Simulation summary

According to ωB97M-V//r2SCAN+rVV10, the reaction Hf(CH3COO)* + 3 F* → Hf vacancy + HfF3(CH3COO)(g) at a top Hf atom (originally bonded to 6 F; already out on the surface, 6.3 Å from its lattice site) on fluorinated (-111)-oriented slab of monoclinic HfO₂ with 18.3 × 10¹⁴ fluorine atoms per cm² (with surface reconstruction, 1.31 nm² surface cell) (remark: not checked against measurements; the surface has many rebuilt forms, and lower ones may exist; the surface is metastable, as it has a lower form) has a desorption energy of the volatile etch product of 3.30 eV.